PBEsol predicts that Ce at the Al position (Ce_{Al}) in Rh2O3(II)-type aluminum oxide (1 of 16 replaced) has a total spin moment m_s of the cell of 1 μB and a max. atomic spin moment m_s of 0.856 μB. vdW-DF gives Hf substituting for Nb in CsNbCl6 (R-3m) (1 in 4) a total spin moment m_s of the cell of 0.981 μB and a max. atomic spin moment m_s of 0.120 μB. r2SCAN predicts that a neutral native O interstitial (O_{i}) in Bi2 Br1 O4 Pr1 (P4/mmm) (32-atom simulation cell) (remark: doubtful) has a total spin moment m_s of the cell of 7.464 μB. PBEsol gives P at the Mg position (P_{Mg}) in B1 magnesium selenide (1 of 16 replaced) a total spin moment m_s of the cell of 0.999 μB and a max. atomic spin moment m_s of 0.304 μB. r2SCAN gives P substituting for S (next to 3 Sn) in HfSn3S6Se2 (C2/m) (1 in 12) a total spin moment m_s of the cell of 1 μB and a max. atomic spin moment m_s of 0.433 μB. PBEsol predicts that a neutral Al monovacancy (V_{Al}) (site 1 of 2) in Al4 Ga2 P3 Sb3 (P-4m2) (24-atom simulation cell) (remark: doubtful: the moment doesn't fit the electron count, so bands are partly filled on this k-mesh) has a total spin moment m_s of the cell of 0.697 μB and a max. atomic spin moment m_s of 0.056 μB. LDA predicts that Zr at the Ga position (Zr_{Ga}) in gallium(II) sulfide (R-3m) (1 of 14 replaced) has a total spin moment m_s of the cell of 0.948 μB and a max. atomic spin moment m_s of 0.421 μB. r2SCAN gives Fe at the Mn position (Fe_{Mn}) in Bi2 Mn1 S4 (I41/amd) (1 of 4 replaced) a total spin moment m_s of the cell of 1 μB and a max. atomic spin moment m_s of 4.341 μB. HISS gives a neutral Co monovacancy (V_{Co}) in Ag3 Co2 Cu1 Sn2 (R-3m) (32-atom simulation cell) (remark: doubtful) a total spin moment m_s of the cell of 13.19 μB. r2SCAN gives La at the Hf position (La_{Hf}) in Ge1 Hf2 O8 Ti1 (P2/m) (1 of 4 replaced) a total spin moment m_s of the cell of 1 μB and a max. atomic spin moment m_s of 0.844 μB. r2SCAN gives a neutral native N interstitial (N_{i}) in Ba1 La1 N1 O1 (Pmc21) (32-atom simulation cell) (remark: doubtful: it relaxed to a cell whose proportions differ from the given one's by over 8%) a total spin moment m_s of the cell of 1 μB and a max. atomic spin moment m_s of 0.184 μB. HSE06 gives Sr at the K position (Sr_{K}) (site 1 of 2) in Br6 K3 La1 (R-3) (1 of 12 replaced) (remark: doubtful) a total spin moment m_s of the cell of 1 μB. r2SCAN-L gives I substituting for S (site 3 of 3) in CaPS3 (P21/c) (1 in 24) a total spin moment m_s of the cell of 1 μB and a max. atomic spin moment m_s of 0.214 μB. LDA predicts that a neutral Pd monovacancy (V_{Pd}) in a sheet of Pd2 Se3 (20-atom simulation cell) (remark: doubtful) has a total spin moment m_s of the cell of 0.359 μB and a max. atomic spin moment m_s of 0.059 μB. WC gives the neutral F interstitial (F_{i}) in rubidium nickel tribromide (P63/mmc) (30-atom simulation cell) (remark: not the ground state) a total spin moment m_s of the cell of 11 μB and a max. atomic spin moment m_s of 1.341 μB. r2SCAN predicts that Y at the Zr position (Y_{Zr}) in BZO (I4/mcm) (1 of 8 replaced) has a total spin moment m_s of the cell of 0.999 μB and a max. atomic spin moment m_s of 0.070 μB. r2SCAN+rVV10 predicts that Co at the Mo position (Co_{Mo}) in scheelite-type strontium molybdate (1 of 8 replaced) has a total spin moment m_s of the cell of 3 μB and a max. atomic spin moment m_s of 1.757 μB. HSE06 gives Bi substituting for Te in RbGdTe4 (P4/nbm) (1 in 16) (remark: doubtful) a total spin moment m_s of the cell of 28 μB and a max. atomic spin moment m_s of 6.906 μB. PBEsol predicts that a neutral Mg monovacancy (V_{Mg}) in zincblende magnesium sulphide (54-atom simulation cell) has a total spin moment m_s of the cell of 2 μB and a max. atomic spin moment m_s of 0.262 μB. LDA gives Se at the Cl position (Se_{Cl}) in thorium nitride chloride (P4/nmm) (1 of 16 replaced) (remark: doubtful) a total spin moment m_s of the cell of 0.006 μB and a max. atomic spin moment m_s of 0.000 μB. r2SCAN+rVV10 predicts that Cd at the In position (Cd_{In}) in Ga1 In1 Se1 Te1 (P63mc) (1 of 8 replaced) (remark: doubtful: the moment doesn't fit the electron count, so bands are partly filled on this k-mesh) has a total spin moment m_s of the cell of 0.556 μB and a max. atomic spin moment m_s of 0.034 μB. AM05 predicts that Hf at the Sc position (Hf_{Sc}) in Co1 Sc1 (Pm-3m) (1 of 16 replaced) (remark: doubtful: the moment doesn't fit the electron count, so bands are partly filled on this k-mesh) has a total spin moment m_s of the cell of 1.966 μB and a max. atomic spin moment m_s of 0.211 μB. AM05 predicts that Ag at the Ca position (Ag_{Ca}) in double perovskite Sr2CaMoO6 (1 of 4 replaced) has a total spin moment m_s of the cell of 0.959 μB and a max. atomic spin moment m_s of 0.359 μB. LDA gives a neutral Cd vacancy (site 4 of 6) in Cd6STe5 (P3m1) (36-atom cell) (remark: doubtful) a total spin moment m_s of the cell of 0.221 μB and a max. atomic spin moment m_s of 0.057 μB.